Formula, Symmetry, Case, lab value, Functional, Remark, Result
brownmillerite Sr2In2O5, Ima2, -, -, G0W0 with the Bethe-Salpeter equation (from r2SCAN), -, calculated optical gap by G0W0 and the Bethe-Salpeter equation 2.61 eV; energy of the lowest direct exciton by G0W0 and the Bethe-Salpeter equation 2.61 eV; calculated binding energy of the exciton that the optical gap counts 0.23 eV
Ge1 O32 Sn3 Ti12(11-1), C2, -, -, r²SCAN, -, surface energy 1.28 J/m²
SrGa2S4, Cccm, -, "SrGa2S4 (orthorhombic, Fddd): band gap = 4.4 eV", G₀W₀@r2SCAN, -, calculated band gap by G0W0 4.56 eV
As1 In1 S4, I-4, substitutional titanium impurity at the indium site (Ti_In), -, "r2SCAN+rVV10, against HSE06's band edges", -, "depth of Ti's deepest level 1.33 eV; defect's donor level, below the conduction-band bottom 1.60 eV; defect's acceptor level, above the valence-band top 2.19 eV"
LaPS, Pnma, -, -, r2SCAN+rVV10, -, shear modulus 46 GPa; Young's modulus 115 GPa
Si2 Te1, Cmcm, -, -, r2SCAN+rVV10, -, formation energy 0.00 eV per atom
Zr4TaGe4, P41, -, -, r²SCAN, -, formation energy -0.84 eV per atom
NaSmCoWO6, P21, -, -, r2SCAN+U, -, shear modulus 64 GPa; Young's modulus 167 GPa
Ga3 Ni4 Si1, Im-3m, -, -, r²SCAN, -, formation energy -0.35 eV per atom
Ga5 O12 Yb3, Ia-3d, -, -, HSE06, -, volume 11.3 Å³ per atom
Cu7 Ge1(10-10), P-6m2, -, -, r²SCAN, "on the Cu side of (10−10), next to Cu", barrier to splitting gaseous H2 in r2SCAN 0.4 eV; barrier to splitting adsorbed H2 in r2SCAN 0.47 eV; transition-state energy for splitting H2 in r2SCAN 0.40 eV; energy of H2's fragments side by side in r2SCAN -0.54 eV
Bi1 La3 O2(105), I4/mmm, -, -, r²SCAN, -, work function 2.68 eV